{"formula": "herzenbergite (tin monosulfide)", "case": "two-dimensional crystal, layer count 5", "xc": "rev-vdW-DF2", "mean nearest-neighbour distance [angstrom]": 2.636, "distance between the outermost atomic planes [angstrom]": 25.56, "mean interlayer spacing ⟨d⟩ [angstrom]": 5.663}
{"formula": "InAlAsSb", "sg": "R3m", "xc": "HSE06", "calculated largest energy gap near the Fermi level [eV]": 0.678, "calculated energy gap between occupied and unoccupied states [eV]": 0.678}
{"formula": "ZrSnS4", "sg": "P2/m", "case": "two-dimensional crystal, layer count 2", "xc": "TPSS", "ionization potential [eV]": 6.63}
{"formula": "In2GaAlN4", "sg": "I-4", "case": "Sn substitutional on In (Sn_In) (site 2 of 2), sublattice concentration 1/8", "xc": "PBEsol", "unit-cell parameter a [angstrom]": 4.740, "cell length c [angstrom]": 9.311, "mean dopant-site bond length (CN = 4) [angstrom]": 2.120, "lattice volume change on a per-atom basis [%]": 0.685}
{"formula": "RuPtPd4Bi6", "sg": "R-3", "xc": "LAK", "remark": "doubtful: it includes the strain energy of another functional's geometry", "alloy formation enthalpy from the R-3c parent compounds PtPd2Bi3 and RuPd2Bi3 [meV/atom]": 0.738}
{"formula": "Ga2AlAs2Sb", "sg": "P3m1", "case": "Se substituting for As (next to 3 Al and 1 Ga), 1 in 8", "xc": "PBEsol", "remark": "doubtful", "energy of substitution [eV]": 0.17}
{"formula": "ZnHgTi2O4Cl4", "case": "two-dimensional crystal", "xc": "PBE", "formation energy per atom [eV per atom]": -1.76}
{"formula": "WGeSi (100) surface", "sg": "I4mm", "case": "8.2 Å thick", "xc": "LDA", "work function [eV]": 4.84}